compound	space group	system	functional	remark	result
Ru5Sn7	I4mm	In substituting for Sn (site 3 of 3), 1 in 21	LDA	-	DOS within ~0.4 eV of EF 0.713 states/eV per atom
YHfCu10	Pmmm	neutral Hf-on-Cu antisite (site 3 of 5), 24-atom cell, from the pure elements	r2SCAN	-	defect formation energy 0.9 eV
Mn5Ge	Cmmm	(100) face, 7.4 Å thick film	PBEsol	doubtful	DOS within ~0.2 eV of EF 1.084 states/eV per atom; spin polarization near the Fermi level 11.41 %; max. atomic spin moment ms 2.373 Bohr magnetons
rocksalt scandium monoselenide	-	Ta at the Sc position, site fraction 1/16	r2SCAN	-	a-axis lattice constant 5.457 Å; ⟨d⟩ from the doped site to its 6 NNs 2.772 Å; change in cell volume per atom -0.252 %
LiNbO3-type ZnGeO3	R3c	Re substituting for Ge, 1 in 8	N12	doubtful: differences from other cells or methods may come from unequal k-meshes, smearings or other settings	max. atomic spin moment ms 2.115 Bohr magnetons
Sr2AgBi	Fm-3m	(110) face, 14.0 Å thick film	PBEsol	-	surface formation energy 0.6 J/m²
In7As2Sb5	C2/m	neutral In vacancy (site 1 of 4), 42-atom simulation cell	r2SCAN	-	mean outward NN displacement Δr around the defect -0.468 Å; greatest distance moved by any host atom 0.938 Å
Hf2PtSe4S2	Cm	-	rev-vdW-DF2	-	enthalpy of formation -1.1 eV/atom
Sc2Sb2Se3Te3	-	Pb substituting for Sb (3-fold site) in a sheet, 12.5% Pb	PBEsol	doubtful	WF 4.9 eV
Ru3Rh	P-6m2	Ag at the Ru position (site 3 of 5), 2.78% Ag doping	r2SCAN	-	a-axis lattice constant 2.707 Å; unit-cell edge length c 25.73 Å; ⟨d⟩ from the doped site to its 12 NNs 2.714 Å; change in cell volume per atom 0.465 %
UPt	Cmcm	(001) surface, 9.9 Å film	PBEsol	-	average distance from each atom to its closest neighbor 2.613 Å; extent of the slab's atomic coordinates along the surface normal 7.884 Å; shortest interatomic contact 2.598 Å
Cd3HgS2Se2	R3m	-	Stillinger-Weber (force field)	-	bulk elastic modulus 59 GPa
hafnium dodecaboride	Fm-3m	(001) face, 3.7 Å thick film	LDA	-	WF 6.1 eV
spinel manganese dioxide	-	(001) face, 8.0 Å thick film	N12-SX	not the ground state	max. atomic spin moment ms 2.690 Bohr magnetons
Sc2Ru3In	Cmmm	(100) face, 4.4 Å thick film	r2SCAN+D3(BJ)-ATM	-	WF 3.9 eV
YSc6Se8	I4/mmm	I at the Se position (6-fold site), site fraction 1/16	r2SCAN	-	DOS within ~0.4 eV of EF 0.398 states/eV per atom
Au8Ag	I4/mmm	(110) surface, 6.1 Å film	r2SCAN+SOC	-	WF 5.1 eV
Ca6Mg5Al	Immm	-	PBEsol	-	enthalpy of formation -0.1 eV/atom
barium cuprate	P3_121	neutral Ba vacancy, 36-atom simulation cell	PBEsol	-	DOS within ~0.4 eV of EF 0.606 states/eV per atom
ScPd6Ga2	C2/m	(100) face, 7.6 Å thick film	PBEsol	-	surface formation energy 1.6 J/m²
TaNbSn2S4Se4	P-1	-	r2SCAN+D3(BJ)	-	crystallographic density Dx 5.591 g/cm^3; average distance from each atom to its closest neighbor 2.550 Å; a-axis lattice constant 7.002 Å; lattice parameter b 7.142 Å; unit-cell edge length c 7.169 Å; average distance between Nb and its 6 nearest neighbours 2.534 Å
AuSnSb	Pbca	-	PBEsol	-	enthalpy of formation -0.2 eV/atom
Ti6CoCu	I4/mmm	(100) face, 8.4 Å thick film	HSE06	-	DOS within ~0.2 eV of EF 0.724 states/eV per atom
NbNiSn	F-43m	(110) face, 6.3 Å thick film	LDA	-	WF 4.6 eV
PbAl2ZrO6	P-3m1	(11-20) surface, 5.2 Å film	r2SCAN+rVV10	-	electron affinity 2.8 eV
hafnium germanate	C2/c	Pb at the Hf position, site fraction 1/4	SevenNet-0 (machine-learned potential)	-	energy of substitution 9.2 eV
HfTe4	P4/mcc	-	PET-OMAD-S (machine-learned potential)	-	mean atomic volume 31 Å³ per atom
Pt2B	P6_3/mmc	In at the Pt position, site fraction 1/16	MACE-MPA-0 (machine-learned potential)	-	energy of substitution 0.2 eV
CoPt2Cu4	Immm	-	EAM (force field)	-	mean atomic volume 12 Å³ per atom
Nb6MoRu	I4/mmm	Ir at the Ru position, site fraction 1/4	HSE06	-	energy of substitution -0.6 eV
In4PAsSb2	Amm2	Te substituting for As, 1 in 4	r2SCAN	-	a-axis lattice constant 4.503 Å; lattice parameter b 8.943 Å; unit-cell edge length c 12.60 Å; ⟨d⟩ from the doped site to its 4 NNs 2.944 Å; change in cell volume per atom 2.238 %
ZrNbMn4	F-43m	neutral Mn on the Zr site, 24-atom simulation cell	r2SCAN	-	DOS within ~0.4 eV of EF 0.928 states/eV per atom; spin polarization near the Fermi level 22.23 %; total spin magnetic moment of the cell 25.73 Bohr magnetons; max. atomic spin moment ms 3.587 Bohr magnetons